Simulation summary

Tl2BrF in I4/mcm was studied in HSE06, where its computed minimum vertical gap between the valence and conduction bands equals 2.60 eV.

Within HSE06, Li2Ce4N4Se3 in R-3m is found to have a computed minimum vertical gap between the valence and conduction bands of 2.03 eV.

monoclinic AlTl<sub>2</sub>TeI<sub>3</sub> in P2<sub>1</sub> was studied in HSE06, where its computed minimum vertical gap between the valence and conduction bands equals 2.15 eV.

Within HSE06, tetragonal CaKSb in P4/nmm is found to have a computed minimum vertical gap between the valence and conduction bands of 2.43 eV.

tetragonal Sc<sub>2</sub>Ba<sub>3</sub>O<sub>5</sub>Cl<sub>2</sub> in I4/mmm was studied in HSE06, where its computed minimum vertical gap between the valence and conduction bands equals 5.45 eV.

AgCuZnCl4 in Pc was studied in HSE06, where its computed minimum vertical gap between the valence and conduction bands equals 3.11 eV.

Within HSE06, cubic HfSeS in F-43m is found to have a computed minimum vertical gap between the valence and conduction bands of 0.99 eV.

Within HSE06, monoclinic AuCuCs<sub>2</sub>S<sub>2</sub> in C2/m is found to have a computed minimum vertical gap between the valence and conduction bands of 2.93 eV.

α-BaZn2As2 in Pnma was studied in HSE06, where its computed minimum vertical gap between the valence and conduction bands equals 0.73 eV.

Within HSE06, trigonal BaRb<sub>2</sub>O<sub>2</sub> in P-3m1 is found to have a computed minimum vertical gap between the valence and conduction bands of 2.83 eV.

Tl2PdF4 in P4/mmm was studied in r2SCAN, where its computed minimum vertical gap between the valence and conduction bands equals 2.09 eV.

Within HSE06+D3, tetragonal cadmium thiogallate in I-4 is found to have a computed minimum vertical gap between the valence and conduction bands of 3.44 eV, a crystal density of 4.13 g/cm3 and an energy above the lowest-energy combination of other phases of -29 meV/atom. Experiment gives CdGa2S4 (I-4) a smallest direct gap of 3.44 eV (direct, optical absorption) and a density of 4.03 g/cm³ (defect chalcopyrite).